DFT results

When SrPdO(PO4) in C2/c is calculated with r2SCAN meta-GGA, the mean Bader charge (Sr) is 1.69 e, the mean Bader charge (Pd) is 1.20 e, the mean Bader charge (P) is 3.86 e and the mean Bader charge (O) is -1.35 e. We ran HSE06 hybrid DFT on In2 P4 Sr3 in C2/c, monoclinic and found that its calculated band gap is 1.82 eV. We ran r2SCAN+rVV10 on C$_{6}$H$_{9}$N$_{5}$O$_{4}$ in P$\bar{1}$, triclinic and found that its energy above hull is 95 meV/atom, its cohesive energy is 4.78 eV/atom and its density is 1.68 g/cm³. We ran HSE06 hybrid DFT on Rh1 Ru1 Sn1 Y1 in F$\bar{4}$3m, cubic and found that its calculated band gap is 0.00 eV. When As1 La1 N1 Zn1 in R3m, rhombohedral is calculated with r2SCAN meta-GGA, the electrons per atom (filled shells, La 5d) is 1.8, the band centre from the Fermi level (filled shells, La 5d) is -2.54 eV, the electrons per atom (filled shells, La 4f) is 0.2, the band centre from the Fermi level (filled shells, La 4f) is -1.17 eV, the electrons per atom (filled shells, Zn 3d) is 9.9 and the band centre from the Fermi level (filled shells, Zn 3d) is -6.51 eV. When Al1 N1 Sc2 Zr1 in P4/mmm, tetragonal is calculated with r2SCAN meta-GGA, the field gradient Vzz (Sc) is -7.44 ×10²¹ V/m², the field gradient's asymmetry (Sc) is 0.37, the quadrupole coupling size (Sc) is 39.6 MHz, the highest NQR line (Sc) is 8.36 MHz, the field gradient Vzz (Zr) is -17.5 ×10²¹ V/m² and the field gradient's asymmetry (Zr) is 0.00. We ran r2SCAN meta-GGA on Cu3 Sr2 Zn1 in Fmmm, orthorhombic and found that its shear modulus is 20.0 GPa, its Young's modulus is 52.7 GPa, its Poisson ratio is 0.32, its density is 5.22 g/cm³, its hydrostatic bulk modulus is 46.0 GPa and its universal anisotropy index is 0.14. When C$_{17}$H$_{14}$NOP in P$\bar{1}$, triclinic is calculated with r2SCAN+rVV10, the electrons per atom (filled shells, C 2p) is 2.9, the band centre from the valence band top (filled shells, C 2p) is -4.81 eV, the electrons per atom (filled shells, H 1s) is 0.7, the band centre from the valence band top (filled shells, H 1s) is -5.99 eV, the electrons per atom (filled shells, P 3p) is 2.8 and the band centre from the valence band top (filled shells, P 3p) is -2.87 eV. When Cl1 Gd1 H2 in R$\bar{3}$m, rhombohedral is calculated with r2SCAN+rVV10, the electrons per atom (filled shells, Gd 5d) is 1.9, the electrons per atom (filled shells, Gd 4f) is 7.1, the band centre from the valence band top (filled shells, Gd 4f) is -4.76 eV, the electrons per atom (filled shells, H 1s) is 1.2, the band centre from the valence band top (filled shells, H 1s) is -3.60 eV and the electrons per atom (filled shells, Cl 3p) is 5.3. We ran r2SCAN meta-GGA on Ta1 Zn1 in Cmme, orthorhombic and found that its interband ε2 (3 eV) is 19 and its interband ε2 (5 eV) is 14. When La3 P4 Rh7 in C2/m, monoclinic is calculated with r2SCAN meta-GGA, the nearest neighbours (Rh–P) is 2.36 Å, the nearest neighbours (La–Rh) is 2.93 Å and the nearest neighbours (La–P) is 2.97 Å. We ran r2SCAN meta-GGA on CmTiO4 in P2/c and found that its formation energy is -3.12 eV per atom.